Simulation summary

compound  case  method  remark  energy of the initial state relative to the neutral dangling bond alone and HF in the gas [eV]  energy of the transition state relative to the neutral dangling bond alone and HF in the gas [eV]  energy of the final state relative to the neutral dangling bond alone and HF in the gas [eV]  reaction energy from separated reactants to separated products [eV]
a Si dangling bond (backed by two Si and one O) near the interface of HfO2/SiO2 on Si(001)  0.6 Å into the Si from interface 1, the upper (001) face of Si against SiO2, total charge 0, reaction: Si• + HF → Si-F + H  r2SCAN  one path at one site in one model; the released atom ends up bonded, not free; not checked against measurements  -1.01  0.72  -1.00  -0.13